Calculated properties

DD-r2SCANH run on SSeSi [No. 12] finished: calculated band gap = 4.35 eV
evGW0@PBEsol run on GaAl3SbAs3 [R3m] finished: calculated band gap = 1.10 eV
r²SCAN run on rock-salt ZrC [Fm-3m], +3% biaxial strain in the (110) plane finished: calculated band gap = 0.00 eV
HSE06 run on C2PSTa4 [No. 187], same cell size and shape as V4C2PS finished: calculated band gap = 0.00 eV
BEEF-vdW run on AgAl2AsSe2 [No. 119] finished: calculated band gap = 0.92 eV
HSE06 run on F5InSr [No. 2] finished: calculated band gap = 5.72 eV
PBEsol run on AlCu2Sc3 [No. 123] finished: calculated band gap = 0.00 eV
HSE06 run on Cd2HgSe6Zn3 [No. 156], same cell size and shape as Cd2HgZn3S6 finished: calculated band gap = 1.61 eV